Calculated properties

We ran r2SCAN meta-GGA on AlAg₂Ba₆ [Immm] and found that its mean Bader effective charge Q_B of Ba is 0.84 e, its mean Bader effective charge Q_B of Ag is -1.36 e and its mean Bader effective charge Q_B of Al is -2.04 e.

When BaBiO2(NO3) [Cm] is calculated with r2SCAN meta-GGA, the mean Bader effective charge Q_B of Ba is 1.66 e, the mean Bader effective charge Q_B of Bi is 1.83 e, the mean Bader effective charge Q_B of N is 0.89 e and the mean Bader effective charge Q_B of O is -0.88 e.